First-principles data

[r2SCAN] olivine Mg₂SiO₄: mass density = 3.23 g cm⁻³, energy relative to competing phases = -29 meV atom⁻¹ [lab value: density = 3.22 g/cm³ (forsterite, theoretical density)]
[r2SCAN+rVV10] Li2ZnSiTe4 (I-42m): mass density = 4.52 g cm⁻³, energy relative to competing phases = 29 meV atom⁻¹, cohesive energy of the solid = 3.06 eV per atom